1. free pair of neutral hydrogen and lutetium atoms, lowest electronic state found, spin-unrestricted: scalar-relativistic r2SCAN S² expectation value at an internuclear distance of 0.07 Å 2.02, S² expectation value at an internuclear distance of 0.1 Å 2.10, S² expectation value at an internuclear distance of 0.125 Å 2.10, S² expectation value at an internuclear distance of 0.15 Å 2.10, S² expectation value at an internuclear distance of 0.2 Å 2.08, S² expectation value at an internuclear distance of 0.25 Å 2.07